DFT results

When CH3C-precovered Ir(111) (3.7 CH3C per nm²) with adsorbed CH2CHCH2 (slab area 1.61 × 10⁻¹⁴ cm² per cell) is calculated with rev-vdW-DF2, the shortest adsorbate-to-substrate C–Ir bond distance is 2.14 angstrom, the longest C-H bond length in the adsorbate is 1.10 angstrom and the longest C–C bond in the adsorbed species is 1.47 angstrom.